compound	case	theory	length of the newly formed Si-Si bond in the product [Å]	Br-Si internuclear distance across the new bond in the optimized product structure [Å]
Si(001)-(2×1):H surface with SB steps of the rebonded type, bare only at the reaction site	reaction SiH2Br2(g) → SiH2Br* + Br* (dissociative adsorption) at two neighbouring rebonded atoms at a step's foot (bare Si and bare Si), lateral cell area of 4.73 nm²	r²SCAN+rVV10	2.33	2.25